r²SCAN predicts that monoclinic Y2LuScS6 (space group No. 12) has a direction-averaged hole mass m_h (harmonic mean) of 0.684 m0, a median optical transition energy of 5.547 eV and a mixing energy relative to YLuS3 and YScS3 in the Cmcm structure of -0.818 meV/atom.
rVV10 predicts that an isolated sheet of rhombohedral ZrTe2 (space group No. 166) (layer count 4) (remark: doubtful) has an electron work function of 5.0 eV.
DFT-LDA predicts that a sheet of Pt2Se3Te has an IP of 5.4 eV.
DFT-LDA gives monoclinic Rb3K3Cd6As4P2 (space group No. 12) (remark: doubtful: it includes the strain energy of another functional's geometry) an enthalpy of formation of -0.4 eV atom⁻¹.
r²SCAN predicts that trigonal CdHg5Se6 (space group No. 157) has an enthalpy of formation of -0.3 eV atom⁻¹.
GGA-PBEsol gives a neutral O interstitial in hexagonal Fr3As (space group No. 194) (supercell size: 24 atoms) a density of electronic states g(E) within roughly 0.4 eV on either side of the Fermi level of 0.995 states/eV per atom.
DFT-LDA predicts that the (001) NaCl-type TmS surface (d_slab = 5.5 Å) has a spin polarization near E_F of -97.85 % and a highest spin magnetic moment among all atomic sites of 1.148 Bohr magnetons.
r2SCAN+D3(BJ) predicts that Br substituting for Se (site 1 of 7) in Pt4SSe7 (space group P3m1) (1 in 21) has a lattice parameter along the a axis of 3.711 Å, a c lattice constant of 20.93 Å, an average distance from the impurity site to the 3 nearest atoms of 2.652 Å and a relative change in volume per atom of 0.279 %.
rMS-RPBEl predicts that the (100) surface of PdFeOTe (space group P4/nmm) (7.7 Å film) has an electron work function of 4.5 eV.
PET-OMAD-S (machine-learned potential) gives Ta substituting for Ti in a sheet of TiPtSe4 (1 out of 6) a substitution energy of 0.9 eV.
GGA-PBEsol predicts that the (110) tetragonal ordered Cs0.2Rb0.8Br surface (space group No. 139) (d_slab = 3.5 Å) has a CBM depth below vacuum of 1.4 eV.
HSE gives the (100) tetragonal CaAuAl surface (space group No. 129) (d_slab = 15.0 Å) (remark: doubtful: it includes the strain energy of another functional's geometry) a surface energy γ of 1.0 J m-2.
HSE gives trigonal Ti6AlSn (space group No. 164) a V/N of 17 Å^3/atom.
HSE gives the (001) tetragonal Rb2PdH2 surface (space group No. 139) (d_slab = 12.7 Å) a CBM depth below vacuum of 0.6 eV.
WC gives the (11-20) surface of V4Cr2Mn3 (space group P-3m1) (8.0 Å film) (remark: doubtful: it includes the strain energy of another functional's geometry) a surface energy γ of 3.5 J m-2.
DFT-LDA gives a sheet of PtS2 (space group R-3m) (2 layers) an average electron effective mass of 0.53 m0.
N12 predicts that La substituting for Ba in orthorhombic BaPd2InAl (space group No. 67) (1 out of 6) (remark: doubtful: it includes the strain energy of another functional's geometry) has a substitution energy of -0.9 eV.
GGA-PBEsol gives the (10-10) hexagonal MgZnSSe surface (space group No. 186) (d_slab = 10.4 Å) an IP of 5.7 eV.
GGA-PBEsol gives Br substituting for S (site 6 of 7) in trigonal MgZn7S7Se (space group No. 156) (1 out of 21) a substitution energy of 1.9 eV.
GGA-PBEsol gives Bi substituting for Mg in orthorhombic MgCuSnS4 (space group No. 74) (1 out of 4) a density of electronic states g(E) within roughly 0.4 eV on either side of the Fermi level of 0.505 states/eV per atom.
HSE gives La substituting for Y (3-fold site) in orthorhombic Y5Ir2Ga (space group No. 69) (1 out of 20) a density of electronic states g(E) within roughly 0.4 eV on either side of the Fermi level of 0.777 states/eV per atom.
HSE predicts that Zn substituting for V in MgVO3 (space group Cmcm) (8.33% Zn) has a calculated energy separation between the highest filled and lowest empty states of 1.683 eV, a total spin magnetic moment of the cell of 9 Bohr magnetons and a highest spin magnetic moment among all atomic sites of 0.796 Bohr magnetons.
r²SCAN gives a neutral Sb-on-Se antisite defect in tetragonal AgCu2SbSe4 (space group No. 121) (supercell size: 32 atoms) an average outward relaxation of the first-neighbor shell around the defect of 0.145 Å and a largest displacement of a host atom of 0.955 Å.
PBEsol+D3(BJ) gives monoclinic Mg2Cd4Se5Te (space group No. 8) a calculated band-gap energy of 0.8 eV.
DFT-LDA predicts that ZrTe (space group P-6m2) has a density of electronic states g(E) within roughly 0.4 eV on either side of the Fermi level of 0.308 states/eV per atom.
HSE predicts that the (100) monoclinic Pt2NiCu3 surface (space group No. 12) (d_slab = 15.6 Å) has a calculated band-gap energy of 0.0 eV.
r²SCAN gives Ge substituting for Si (9-fold site) in ZrTaIr2Si2 (space group P21/m) (1 in 8) a substitution energy of 0.9 eV.
r²SCAN gives the (110) cubic Rb3CoH6 surface (space group No. 225) (d_slab = 8.9 Å) a CBM depth below vacuum of 1.5 eV.
GGA-PBEsol gives the (100) surface of Sr2In2O5 (space group C2/m) (9.6 Å film) a surface energy γ of 0.6 J m-2.
DFT-LDA predicts that an isolated sheet of monoclinic TiSnSe4 (space group No. 12) (number of layers: 1) (remark: doubtful: the cells may differ in a second way, such as a distortion that only some of them made, so their differences needn't come from the stated change) has an electron work function of 6.0 eV.
r2SCAN0 gives cubic Li2MgSi (space group No. 216) a calculated largest gap near E_F of 1.286 eV and a calculated energy separation between the highest filled and lowest empty states of 1.286 eV.
GGA-PBEsol gives a neutral Sb vacancy in La4SbAs2Te (space group P2/m) (32-atom cell) a density of electronic states g(E) within roughly 0.4 eV on either side of the Fermi level of 0.450 states/eV per atom.